DFT results

Crystal & Case & Functional & Remark & Arrhenius activation energy of molecular desorption (250 °C) [eV] & Log10 of the rate constant of molecular desorption in s⁻¹ (150 °C) & Log10 of the rate constant of molecular desorption in s⁻¹ (250 °C) \\
\hline
a-Si$_{3}$N$_{4}$ with an areal density of 4.3 per nm² for NH$_{2}$ and 4.3 per nm² for NH & trichloro(propyl)silane adsorbed, simulation cell cross-section 1.16 nm² & transition-state theory on rev-vdW-DF2//r2SCAN+rVV10 & not checked against measurements; one patch of a glass that a learned potential made; the slab has a lower form & 0.50 & 11.5 & 12.6 \\